Simulation summary

Calculations on LiPdH₂ (No. 141) with r2SCAN yield a density of 5.85 g/cm³, an energy above competing phases of -45 meV/atom, a cohesive energy of 2.98 eV/atom and a states at Fermi level of 0.08 per eV per atom.

Calculations on PaOs₂ (No. 122) with r2SCAN yield a density of 18.98 g/cm³, an energy above competing phases of 9 meV/atom, a cohesive energy of 7.86 eV/atom and a states at Fermi level of 1.13 per eV per atom.